BaBiO2Cl (space group Cmcm), (1 0 0) face, 8.7-Å-thick slab / PBEsol+D3(BJ) / ionization potential 4.63 eV
MgZn2O3 (space group C2), (1 0 0) face, 9.7-Å-thick slab / PBEsol / ionization potential 5.59 eV
boron nitride (space group P-6m2), two-dimensional structure, 3L / rev-vdW-DF2 / ionization potential 5.95 eV
SnSiS2Se2 (space group Pm), two-dimensional structure, 2L / PBE+D3(BJ) (remark: doubtful) / ionization potential 5.45 eV
Si3H, two-dimensional structure, Cl substitution at the outermost H sites / HSE06@PBE / ionization potential 5.86 eV
scheelite-type BaWO4 (space group I41/a), (001) surface, 9.7 Å film / PBE / ionization potential 6.96 eV
Cd2ZnTe3 (space group P3m1), (11-20) surface, 6.9 Å film / HSE06@PBE / ionization potential 5.75 eV
Hg2SeTe (space group P3m1), (11-20) face, 9.1-Å-thick slab / WC / ionization potential 5.25 eV